compound	symmetry	theory	formation energy per atom [eV/atom]	observed
monoclinic MnNiSi<sub>2</sub>O<sub>6</sub>	P2<sub>1</sub>/c, no. 14	r²SCAN+U	-2.54	-
tetragonal HfThSi<sub>2</sub>O<sub>8</sub>	I-4m2, no. 119	r2SCAN meta-GGA	-3.47	-
Pt4Br7F9	P1	r²SCAN+rVV10	-0.98	-
hexagonal PdFe<sub>5</sub>	P6/mmm, no. 191	r2SCAN meta-GGA	0.35	-
rhombohedral RhLiTe<sub>2</sub>	R-3m, no. 166	r2SCAN meta-GGA	-0.62	-
CaRu2O6	P-31m	r²SCAN+rVV10	-1.69	-
cubic Ti<sub>7</sub>CoN<sub>8</sub>	Fm-3m, no. 225	r2SCAN meta-GGA	-1.70	-
rhombohedral Al<sub>10</sub>Ga<sub>6</sub>B	R3m, no. 160	r2SCAN meta-GGA	0.12	-
hexagonal B<sub>11</sub>C<sub>3</sub>N<sub>10</sub>	P-6m2, no. 187	r2SCAN meta-GGA	-1.11	-
tetragonal Tm<sub>2</sub>O<sub>2</sub>Te	I4/mmm, no. 139	r2SCAN meta-GGA	-3.32	-
hexagonal Ca<sub>2</sub>SrSbBO<sub>3</sub>	P6<sub>3</sub>/mmc, no. 194	r2SCAN meta-GGA	-2.58	-
trigonal ScAuMg<sub>2</sub>O<sub>4</sub>	P-3m1, no. 164	HSEsol	-2.59	-
hexagonal TlHf<sub>3</sub>B<sub>5</sub>	P-6m2, no. 187	r2SCAN meta-GGA	-0.88	-
tetragonal Ag<sub>2</sub>BaSiS<sub>4</sub>	I-42m, no. 121	r2SCAN meta-GGA	-1.07	-
tetragonal HfLuN<sub>2</sub>	I4<sub>1</sub>/amd, no. 141	r2SCAN meta-GGA	-2.00	-
hexagonal AlPd<sub>3</sub>CaSi	P-6m2, no. 187	r2SCAN meta-GGA	-0.82	-
tetragonal LuGeO<sub>3</sub>	P4<sub>1</sub>2<sub>1</sub>2, no. 92	r2SCAN meta-GGA	-2.75	-
BaSn(BO3)2	R-3	r2SCAN meta-GGA	-2.61	-
tetragonal ThSr<sub>2</sub>Si<sub>4</sub>O<sub>12</sub>	P4/nbm, no. 125	DFT (PBEsol)	-3.12	-
Y2ThSiON4	I4/mcm	r2SCAN meta-GGA	-2.18	-
trigonal MnHgTeO<sub>6</sub>	P312, no. 149	r²SCAN+U	-1.27	-
sapphire (Al<sub>2</sub>O<sub>3</sub>)	-	HSE06 hybrid DFT	-3.15	formation enthalpy -1675.7 kJ/mol (rhombohedral, 298 K)
hexagonal Ta<sub>3</sub>CsSi<sub>6</sub>N<sub>12</sub>	P-62m, no. 189	r2SCAN meta-GGA	-1.22	-
trigonal Ir<sub>2</sub>OsMo<sub>2</sub>N	P3m1, no. 156	r2SCAN meta-GGA	-0.29	-
hexagonal MoTiN<sub>2</sub>	P-6m2, no. 187	r2SCAN meta-GGA	-1.17	-
trigonal Cd<sub>3</sub>Zr<sub>8</sub>Mg<sub>2</sub>Na<sub>2</sub>N<sub>4</sub>	P3m1, no. 156	r2SCAN meta-GGA	-0.87	-
orthorhombic NbSi<sub>2</sub>	Cmcm, no. 63	r2SCAN meta-GGA	-0.40	NbSi2 (P6222): formation enthalpy -138 kJ/mol, or -0.477 eV/atom (298 K)
BaTbCuSeS2	Pnma	HSE06 hybrid DFT	-1.90	-
tetragonal Ru<sub>4</sub>ScGe<sub>2</sub>	P4<sub>2</sub>/mnm, no. 136	DFT (PBEsol)	-0.35	-
orthorhombic FeMn<sub>2</sub>TiHfSi	Cmc2<sub>1</sub>, no. 36	r2SCAN meta-GGA	-0.41	-
tetragonal SnMgN<sub>2</sub>	I4<sub>1</sub>/amd, no. 141	r²SCAN+rVV10	-0.50	-
Hg5Ga16Ge3As24	Pmm2	r2SCAN meta-GGA	-0.26	-